According to r²SCAN+U, monoclinic NiAu2GeO4 (P2/m) has an average phonon frequency ⟨ω⟩ of 332 1/cm, a first-moment Debye temperature of 637 K, a widest gap in the phonon density of states of 0 1/cm, a vibrational energy at 0 K of 61.7 meV per atom and a specific heat at constant volume at 298 K of 0.265 kJ/(kg K).